[DFT (r2SCAN)] Mg2Rh3Pt (space group #123): ρ_calc = 10.37 g/cm³, E_hull (compound itself excluded from the hull) = 98 meV/atom, atomization energy per atom = 4.64 eV atom⁻¹, DOS at the Fermi level = 0.63 per eV per atom
[hybrid DFT (HSE06)] Li2MnO2 (space group #71): magnetic moment = 0.0 μB/atom
[DFT (PBEsol)] Mg3TeSe2 (space group R3m), compare: mixture: band gap calculated with the PBEsol functional = 1.62 eV
[r2SCAN+rVV10] CaPbF6 (space group #225): average volume per atom = 20 Å^3/atom
[r2SCAN+rVV10] NaNiF3 (space group #62): magnetic moment = 0.0 μB/atom; vs measured: NaNiF3 (phase not stated): saturation moment per atom 0.0118 μB (in a saturating field, 77 K, weak ferromagnetic moment of canted antiferromagnet)
[r2SCAN+U] NiMnF8 (space group #44): average volume per atom = 11 Å^3/atom
[DFT (r2SCAN)] MnRhSi (space group #62): ρ_calc = 7.40 g/cm³, E_hull (compound itself excluded from the hull) = -86 meV/atom, atomization energy per atom = 5.17 eV atom⁻¹, DOS at the Fermi level = 0.26 per eV per atom
[DFT (r2SCAN)] Rb2Np3O10 (space group #139): calculated energy gap = 0.8 eV
[r2SCAN+U] LiGdTi2O6 (space group #11): calculated E_g^dir = 2.83 eV
[DFT (r2SCAN)] Na2LiAs (space group #194): ΔH_f = -0.6 eV atom⁻¹
[r2SCAN+rVV10] Na3MoCl6 (space group P-31c): ΔH_f = -1.8 eV atom⁻¹
[DFT (r2SCAN)] VMn2As (space group Fm-3m): average volume per atom = 14 Å^3/atom
[DFT (r2SCAN)] Ir2S3 (space group #60), spin polarization neglected: G-modulus = 107 GPa, Young's modulus = 269 GPa
[hybrid DFT (HSE06)] Na2CaCdSb2 (space group #26): calculated E_g^dir = 0.98 eV
[DFT (r2SCAN)] PdCuSn (space group P63/mmc): average volume per atom = 16 Å^3/atom
[DFT (r2SCAN)] Mo3B (space group #63): ρ_calc = 9.53 g/cm³, E_hull (compound itself excluded from the hull) = 19 meV/atom, atomization energy per atom = 6.01 eV atom⁻¹, DOS at the Fermi level = 0.47 per eV per atom
[DFT (PBE)] Mg2MnAs2 (space group #72): magnetic moment = 0.0 μB/atom
[r2SCAN+rVV10] Na2S3 (space group #63): average volume per atom = 26 Å^3/atom
[DFT (r2SCAN)] CaRh6P4 (space group #187): average volume per atom = 14 Å^3/atom
[r2SCAN+rVV10] Al2TeSe2 (space group I41md): ρ_calc = 4.00 g/cm³, E_hull (compound itself excluded from the hull) = -18 meV/atom, atomization energy per atom = 3.93 eV atom⁻¹
[DD-RSH-CAM with spin-orbit coupling] BaSc2ZrSe6 (space group #148): calculated DD-RSH-CAM E_g(min. direct) − E_g(fundamental) = 0.73 eV
[DFT (r2SCAN)] AcAuAl (space group #44): ΔH_f = -0.8 eV atom⁻¹
[DFT (r2SCAN)] AgCuF5 (space group #2): maximum local magnetic moment = 1.06 μB, energy gain of the FM state over the most stable alternative spin configuration = -117 meV per magnetic atom
[DFT (r2SCAN)] Ba4Ti3SiO12 (space group #166): average volume per atom = 13 Å^3/atom